{"formula": "elementary step Al(CH3)2ClF* → Al(CH3)2F* + Cl* on D0₂₃-type ZrAl3(110) with Al termination", "xc": "r2SCAN+rVV10//rev-vdW-DF2", "remark": "this method puts whole depositions too far uphill", "ΔE_rxn (species adsorbed separately) [eV]": -0.22}
{"formula": "BH2F* → BH2* + F* on Rh(100)", "xc": "rev-vdW-DF2", "remark": "not checked against measurements", "ΔE_rxn (species adsorbed separately) [eV]": -1.40}
{"formula": "clean TiN(100) surface", "case": "etch step *NH2 + *NH → *N + NH3(g) (NH3 forming from NH2 and a neighbouring NH; once the site has reacted with 3 HF), 1.16 nm² slab cell", "xc": "RPBE//r2SCAN+rVV10", "remark": "not checked against measurements; other bonds change too; the initial surface may have a lower form; the reference surface relaxed to a lower form", "reaction energy (to separated products), optimal site found [eV]": -0.02}
{"formula": "reaction N2H4* → 2 NH2* on Mo(110) precovered with 2.3 (EtCp) per nm²", "case": "slab cell with a surface area of 1.75 nm²", "xc": "optB88-vdW//rev-vdW-DF2", "remark": "not checked against measurements", "ΔE_rxn (species adsorbed separately) [eV]": -2.90}
{"formula": "reaction vtms* → Si(CH3)2(CHCH2)* + CH3* on Al/Cu-terminated θ-CuAl2(101)", "case": "vtms: vinyltrimethylsilane, SiC5H12", "xc": "optB88-vdW//rev-vdW-DF2", "remark": "not checked against measurements", "ΔE_rxn (species adsorbed separately) [eV]": 0.24}
{"formula": "reaction Mo(N(CH3)2)2* → Mo(N(CH3)2)* + N(CH3)2* on Mo/Si-terminated tetragonal MoSi2(110)", "xc": "r2SCAN+rVV10//rev-vdW-DF2", "remark": "this method puts whole depositions too far uphill", "ΔE_rxn (species adsorbed separately) [eV]": 1.07}
{"formula": "reaction ScBr3* + Si* → ScBr2* + SiBr* on Sc/Si-terminated ScSi(010) (axes c < a < b)", "xc": "r2SCAN+rVV10//rev-vdW-DF2", "remark": "this method puts whole depositions too far uphill; an adsorbate has partly split", "ΔE_rxn (species adsorbed separately) [eV]": 1.72}
{"formula": "β-Si3N4(0001) with 6.0 × 10¹⁴ NH2/cm² and 6.0 × 10¹⁴ NH/cm²", "case": "etch step (*N)2(*NH)Si(CF3) + HF(g) + H2O(g) → (*N)2SiF(CF3) + *NH2 + H2O(g) (HF breaking the Si-N back bond (to *NH), with H2O as the proton's relay), A_cell = 1.50 nm²", "xc": "RPBE//r2SCAN+rVV10", "remark": "not checked against measurements; the path runs on past a lower adduct", "ΣE(isolated products) − ΣE(isolated reactants) [eV]": 1.68, "E(adsorbed products) − E(separated reactants) [eV]": 1.64, "desorption energy E_des of the volatile product [eV]": 0.04}
{"formula": "reaction Ir(hfac)(CO)2* + O* → Ir(hfac)(CO)* + CO2* on Ir(211)", "case": "hfac: hexafluoroacetylacetonate", "xc": "rev-vdW-DF2", "remark": "this method puts whole depositions too far uphill", "ΔE_rxn (species adsorbed separately) [eV]": 0.50}
{"formula": "step in which adsorbed WO(CH3)Cl3 and adsorbed H react to give adsorbed WOCl3 and adsorbed CH4 on W(110)", "xc": "optB88-vdW//rev-vdW-DF2", "remark": "this method puts whole depositions too far uphill", "ΔE_rxn (species adsorbed separately) [eV]": -0.40}
{"formula": "elementary step cyclo[CH(CH2CH3)CH2CH2CH2CH2]* → cyclo[C(CH2CH3)CH2CH2CH2CH2]* + H* on the Al/Ru-terminated RuAl(110) surface", "xc": "optB88-vdW//rev-vdW-DF2", "remark": "not checked against measurements", "ΔE_rxn (species adsorbed separately) [eV]": 0.41}
{"formula": "reaction Ru(acac)2(CO)2* → Ru(CH3C(O)CHC(CH2)O)(acac)(CO)2* + H* on Ru(10-11)", "case": "acac: acetylacetonate", "xc": "RPBE//rev-vdW-DF2", "remark": "this method puts whole depositions too far uphill", "ΔE_rxn (species adsorbed separately) [eV]": -1.42}
{"formula": "CH3CHCH2N(CH3)CH3* dissociation to CH3CHCH2* + N(CH3)2* on Ni2Al3(10-11)-Al", "xc": "r2SCAN+rVV10//rev-vdW-DF2", "remark": "not checked against measurements", "ΔE_rxn (species adsorbed separately) [eV]": -0.87}
{"formula": "the reaction SiBrI3* → SiI3* + Br* on Si-terminated Mo5Si3(110)", "xc": "rev-vdW-DF2", "remark": "not checked against measurements", "ΔE_rxn (species adsorbed separately) [eV]": -0.44}
{"formula": "a-SiO2 with a free-OH surface coverage of 1.4 groups/nm²", "case": "etch step (*O)3Si(OH) + HF(g) → (*O)2SiF(OH) + *OH (HF breaking the Si-O back bond, with a neighbouring group of the surface as the proton's relay), reacting Si initially has O nearest neighbors at 1.62, 1.64, 1.64 and 1.66 Å and loses its bond to the one at 1.64 Å, 1.45 nm² cell", "xc": "RPBE//r2SCAN+rVV10", "remark": "not checked against measurements; one patch of a glass that a learned potential made; one site of one small amorphous model; other bonds change too; the surface is metastable, as it has a lower form", "ΔE (separated reactants → product) [eV]": -0.37}
{"formula": "the reaction cyclo[CH2CH2CH2CH2CH2]* → cyclo[CH2CH2CH2CH2CH]* + H* on Al-terminated NiAl(100)", "xc": "rev-vdW-DF2", "remark": "not checked against measurements", "ΔE_rxn (species adsorbed separately) [eV]": -0.62}